Computed values

cubic Ag2O (Pn-3m), -1.5% biaxial strain in the (001) plane, other dimensions held
functional: PET-OMat-S (machine-learned potential)
lowest zone-center optical phonon frequency (negative if imaginary): 24.29 1/cm

ZrTiPdSi3 (Amm2, #38)
functional: PET-OMat-S (machine-learned potential)
lowest zone-center optical phonon frequency (negative if imaginary): 108.2 1/cm

Sc2CS (R3m, #160)
functional: PBEsol
lowest zone-center optical phonon frequency (negative if imaginary): 25.63 1/cm

HfTiN2 (P4/mmm, #123), -1.5% biaxial strain in the (001) plane
functional: PBEsol
lowest zone-center optical phonon frequency (negative if imaginary): 212.6 1/cm

fluorite MgF2 (Fm-3m, #225)
functional: SevenNet-0 (machine-learned potential)
lowest zone-center optical phonon frequency (negative if imaginary): 171.4 1/cm

MnPtGa (F-43m), on the lattice of MnPtSb
functional: PET-OMat-S (machine-learned potential)
lowest zone-center optical phonon frequency (negative if imaginary): 112.1 1/cm

W2O3Te3 (Cmm2, #35)
functional: PET-MAD-S 1.6 (machine-learned potential)
remark: doubtful: it relaxed to a cell whose proportions differ from the given one's by over 8%
lowest zone-center optical phonon frequency (negative if imaginary): 26.40 1/cm

zinc-blende GaN (F-43m), +2.4% biaxial strain in the (110) plane
functional: Tersoff (force field)
lowest zone-center optical phonon frequency (negative if imaginary): 743.9 1/cm

GaAl5P3As3 (P3m1, #156), -1% biaxial strain in the (0001) plane
functional: PBEsol
lowest zone-center optical phonon frequency (negative if imaginary): 47.50 1/cm
direction-averaged optical dielectric constant: 9.293
isotropically averaged refractive index n(λ → ∞): 3.048
birefringence (ne − no): 0.018

AlNbO4 (P-4m2, #115), at 10 GPa
functional: PBE
lowest zone-center optical phonon frequency (negative if imaginary): -55.20 1/cm

Cu2ZnGeTe4 (I-42m), +3% uniaxial strain along [001], other dimensions held
functional: PET-OMat-S (machine-learned potential)
lowest zone-center optical phonon frequency (negative if imaginary): 53.04 1/cm

Hf4Zr3Mn (Pmm2, #25)
functional: MACE-MPA-0 (machine-learned potential)
lowest zone-center optical phonon frequency (negative if imaginary): 37.04 1/cm